[r2SCAN with HSE06's shift] amorphous Hf57Al26Zr17 oxynitride with 29% N (remark: a learned potential made the glass): computed Tauc bandgap Eg = 3.70 eV, n(633 nm) = 2.250